First-principles data

| formula | space group | case | method | ionization energy [eV] |
|---|---|---|---|---|
| (010) triclinic BaV$_{2}$P$_{4}$O$_{14}$ surface | P$\bar{1}$, no. 2 | terminated by half a plane of Ba over O, from the bulk band edges | r2SCAN+U | 4.86 |
| pseudolyonsite (V$_{2}$Cu$_{3}$O$_{8}$) | - | (111) facet, terminated by O (out of 3 O) over Cu, O, 2 O (out of 3 O) and V, from the bulk band edges | r²SCAN | 7.57 |
| (110) monoclinic Co$_{2}$O$_{3}$H$_{3}$Cl surface | C2/m, no. 12 | terminated by half a plane of Co over H, from the bulk band edges | HSE | 7.13 |
| (100) orthorhombic PbCsPSe$_{4}$ surface | Pnma, no. 62 | terminated by Cs over Se, from the bulk band edges | r2SCAN+rVV10 | 3.80 |
| (110) monoclinic Ga$_{2}$Cu$_{2}$Se$_{3}$S surface | C2, no. 5 | terminated by S over Ga, from the bulk band edges | r²SCAN | 5.28 |
| (10$\bar{1}$) triclinic C$_{2}$H$_{20}$CuLi$_{2}$N$_{6}$O$_{22}$P$_{6}$ surface | P$\bar{1}$, no. 2 | terminated by O (out of HNO$_{2}$) over O (out of HP$_{2}$O$_{3}$), H (out of HO), H, O (out of HO), H, HP$_{2}$O$_{2}$ (out of HP$_{2}$O$_{3}$), HNO (out of HNO$_{2}$) and O, from the bulk band edges | HSE | 7.52 |
| Sr2RuO5 | Pnma | (101) surface, ending in 2 O over Sr, O and Sr2RuO3, from the bulk band edges | r²SCAN | 4.28 |
| monoclinic rubidium chromium vanadium oxide (RbCrV$_{2}$O$_{7}$) | P2/c, no. 13 | (210) facet, terminated by 2 O over O, from the bulk band edges | r2SCAN+U | 6.80 |
| HgZnTe2 | Pmc21 | (010) surface, ending in HgTe over Zn, from the bulk band edges | r2SCAN+rVV10 | 5.11 |
| (10$\bar{1}$) monoclinic YO$_{2}$H surface | - | terminated by H over O, from the bulk band edges | HSE | 6.43 |
| (001) orthorhombic InAsSe surface | Pnma, no. 62 | terminated by Se over In, from the bulk band edges | HSE | 5.43 |
| (001) tetragonal Al$_{3}$AgAs$_{2}$Te$_{2}$ surface | P$\bar{4}$m2, no. 115 | terminated by half a plane of Ag over Te, from the bulk band edges | r2SCAN+rVV10 | 4.46 |